First-principles data

Within PBEsol, the (010) surface of Y3CoTe (P21/m) (9.7 Å film) is found to have an E_surf of 1.2 J/m2.
the ZrW4Mo5(110) surface (P4/mmm) (4.5-Å-thick slab) was studied in r2SCAN, where its work function Φ equals 4.5 eV.
Hg3SSeTe (Imm2) was studied in PET-OMat-S (machine-learned potential), where its cell volume per atom equals 31 Å³/atom.
Within r2SCAN, the Ca4Ir(001) surface (I41/amd) (6.1-Å-thick slab) is found to have a density of states within about 0.4 eV of the Fermi energy of 0.652 states/eV per atom.
the SrAuGa2Sn(100) surface (Imm2) (8.7-Å-thick slab) was studied in mBEEF (remark: doubtful), where its density of states within about 0.2 eV of the Fermi energy equals 0.503 states/eV per atom.
Within r2SCAN, La substituting for Ba in BaSi2 (P4332) (1 in 8) is found to have an energy of substitution of 0.0 eV.
A tellurium dopant on an iodine site (Te_I) in MgH4O2I2 (C2/m) (1 in every 6 substituted) was studied in LDA (remark: doubtful: it includes the strain energy of another functional's geometry), where its energy of substitution equals 2.8 eV.
Within PBEsol, Ba11SrZn12Ga4 (P1) is found to have a density of states within about 0.4 eV of the Fermi energy of 0.818 states/eV per atom.